DFT results

r2SCAN+D3(BJ) gives a sheet of manganese cobalt oxide (Mn2CoO6) (C2/m) (1L) (remark: not the ground state) a net magnetic moment μ of 0.78 Bohr magnetons per atom.

PBEsol predicts that Ir3Co4 intermetallic (I4/mmm) (remark: doubtful: it relaxed to a cell whose proportions differ from the given one's by over 8%) has a net magnetic moment μ of 0.87 Bohr magnetons per atom.

PBEsol gives BaSrNiO4 (Cmcm) a net magnetic moment μ of 0.08 Bohr magnetons per atom.

r2SCAN+D3(BJ) gives titanium vanadium platinum selenide (TiVPtSe6) (Cm) a net magnetic moment μ of 0.12 Bohr magnetons per atom.

PBEsol predicts that the (100) surface of FeCoGa intermetallic (I4mm) (4.3-Å-thick slab) has a net magnetic moment μ of 1.34 Bohr magnetons per atom.

PBEsol+SOC predicts that the (10-10) surface of GdPdAl intermetallic (P-62m) (6.2-Å-thick slab) has a net magnetic moment μ of 2.33 Bohr magnetons per atom.

r²SCAN predicts that CoAgCu2 intermetallic (R3m) has a net magnetic moment μ of 0.48 Bohr magnetons per atom.

LDA predicts that the Cs2IrOCl5(001) surface (Cmcm) (12.9-Å-thick slab) has a net magnetic moment μ of 0.22 Bohr magnetons per atom.

r2SCAN+rVV10 predicts that the (100) surface of rubidium nickel bromide (Rb2NiBr5) (I4mm) (11.1-Å-thick slab) has a net magnetic moment μ of 0.12 Bohr magnetons per atom.

r²SCAN gives the (100) surface of NbNiSi2 (P4/nmm) (8.9 Å film) a net magnetic moment μ of 0.15 Bohr magnetons per atom.

HSE06 predicts that the (101) surface of VSn2 (I4/mcm) (6.2 Å film) has a net magnetic moment μ of 0.34 Bohr magnetons per atom.

PBEsol gives manganese telluride (Mn5Te4) (I4/m) a net magnetic moment μ of 1.00 Bohr magnetons per atom.

r²SCAN gives the (10-11) surface of Ir2Ni3 intermetallic (R-3m) (4.5-Å-thick slab) a net magnetic moment μ of 0.87 Bohr magnetons per atom.

HSE06 gives the (001) surface of WCo8 (I4/mmm) (5.2 Å film) a net magnetic moment μ of 1.36 Bohr magnetons per atom.

LDA+U gives the (0001) surface of PuCl3 (P63/m) (8.3 Å film) a net magnetic moment μ of 1.25 Bohr magnetons per atom.

PBEsol predicts that MnAl2Ga intermetallic (P42/mnm) has a net magnetic moment μ of 0.25 Bohr magnetons per atom.

r2SCAN+rVV10 gives the KMoPO5Cl(100) surface (P4/nmm) (9.7-Å-thick slab) a net magnetic moment μ of 0.11 Bohr magnetons per atom.

GAM predicts that the (101) surface of Ti4IrCo intermetallic (P4/mmm) (11.5-Å-thick slab) has a net magnetic moment μ of 0.02 Bohr magnetons per atom.

HLE17 gives the (110) surface of CoPt2Cu intermetallic (P4/mmm) (5.7-Å-thick slab) a net magnetic moment μ of 0.67 Bohr magnetons per atom.

mBEEF predicts that NdRuAsO (P4/nmm) has a net magnetic moment μ of 0.76 Bohr magnetons per atom.

PBEsol gives the (001) surface of Fe2Ir intermetallic (C2/m) (5.8-Å-thick slab) a net magnetic moment μ of 1.71 Bohr magnetons per atom.

r2SCAN+rVV10 predicts that Cr2Ga2Se3S3 (Cm) has a net magnetic moment μ of 0.60 Bohr magnetons per atom.

r²SCAN predicts that a (110) film of Ta2W intermetallic (~9 Å thick ({611} of the parent cubic lattice), outermost W replaced by Mn) has a net magnetic moment μ of 0.37 Bohr magnetons per atom.

HSE03 gives the (100) surface of Co2Pt intermetallic (Pnma) (5.1-Å-thick slab) (remark: doubtful: the cells may be in different spin or electronic states, so their differences needn't come from the stated change) a net magnetic moment μ of 1.55 Bohr magnetons per atom.